First-principles data

- amorphous form of InGaZnO4, O atom (bonded to 1 In, 1 Ga and 1 Zn; 3.19 Å from the defect) at interstitial H (charge -1; as a hydroxyl; nearest metals Ga at 2.4 Å, Zn at 2.7 Å, In at 2.7 Å, Ga at 2.9 Å and Ga at 3.0 Å): r²SCAN (remark: not checked against measurements; a learned potential made the glass; metals trap two of the electrons, and in HSE06 such forms are almost never as stable as charge +1; includes a lasting rearrangement of the glass; without the cell's charged background, about 0.2 eV higher per unit of positive charge; with the core hole its sign may differ) initial-state O 1s binding-energy shift (relative to its element's mean in the defect-free film) -0.29 eV, initial-state O 1s binding-energy shift (relative to the same atom without the defect) 0.06 eV